Compound & Space group & Theory & Energy of formation [eV per atom] \\
\hline
VTa2Si2 & P4/mbm & r²SCAN & -0.58 \\